First-principles data

crystal  symmetry  theory  net moment [μB/atom]
Co2Fe4TeSe5  P-6m2, hexagonal  r²SCAN  0.00